triclinic Sn$_6$Ge$_3$Si$_5$ [P1, No. 1] was studied in LDA, where its density of states within about 0.4 eV of the Fermi energy equals 0.094 states/eV per atom.

Within PBEsol, trigonal FeCoNi [P3m1, No. 156] is found to have a density of states within about 0.4 eV of the Fermi energy of 1.158 states/eV per atom, a spin polarisation near the Fermi level of -54.74 % and a largest single-site spin moment (m$_{max}$) of 2.438 μB.

monoclinic Hf$_3$ZrTe$_5$Se$_3$ [Cm, No. 8] was studied in PBE+D3(BJ), where its density of states within about 0.4 eV of the Fermi energy equals 0.245 states/eV per atom.

Within PBE, Sb incorporated on the As sublattice in famatinite-type Cu$_3$AsSe$_4$ (sublattice concentration 1/4) is found to have a density of states within about 0.4 eV of the Fermi energy of 0.380 states/eV per atom.